First-principles data

formula & case & method & remark & isotropic part of the ¹¹⁵In hyperfine tensor [MHz] & weakest principal hyperfine coupling to the indium-115 nucleus [MHz] & principal ¹¹⁵In hyperfine coupling constant of intermediate magnitude [MHz] & ¹¹⁵In hyperfine interaction along the principal axis of strongest coupling [MHz] \\
\hline
amorphous InGaZnO4 & In atom (neighbours O at 2.04, 2.18, 2.18 and 2.22 Å; nearest metal Zn at 2.83 Å; 2.55 Å from the defect) at an O vacancy holding one H (charge 0; as H on metal; the missing O was bonded to 1 In and 3 Zn; nearest metals Zn at 1.7 Å, Zn at 1.9 Å, Zn at 2.6 Å, In at 2.7 Å and Ga at 3.2 Å) & r2SCAN meta-GGA & not checked against measurements; a learned potential made the glass; this method's Ga and In couplings were 30 to 70% too small in two measured radicals; the isotropic part lacks core polarization; this form is never the stable one in HSE06 & 1341 & 1277 & 1285 & 1461 \\